Computed values

## TeO2 (tellurium dioxide) (No. 92)
G0W0 from r2SCAN (with r2SCAN's spin-orbit coupling added) results
minimum vertical band gap from one-shot GW with spin-orbit coupling: 5.36 eV
theoretical minimum direct gap minus fundamental gap from G0W0 with spin-orbit coupling: 0.19 eV

## tetragonal thallium indium ditelluride (No. 140)
DFT-HSE06 results
theoretical smallest direct gap: 1.08 eV

## LuAlCO (R-3m)
DFT-r2SCAN results
magnetic moment per atom: 0.00 μB per atom

## MoPb12S2 (No. 160)
r2SCAN+rVV10 results
volume per atom: 27.6 Å3/atom